Calculated properties

## thermal ALD of Mo on Mo(110) from MoOCl4, then H2O, doses: 10 Pa for 2 s then 100 Pa for 10 s, with 5 s purges
a mean-field microkinetic model on rev-vdW-DF2 (worse than guessing on published processes) results
remark: this model missed its lab check; saturation is unsure, as dense layers rebuild the surface; no growth of Mo, with solid MoO2 favoured; that may be false, as this functional puts deposition too far uphill
net areal density of Mo atoms added per cycle at 200 °C: 0.00 atoms/nm²
net areal density of Mo atoms added per cycle at 300 °C: 0.00 atoms/nm²
net areal density of Mo atoms added per cycle at 400 °C: 0.00 atoms/nm²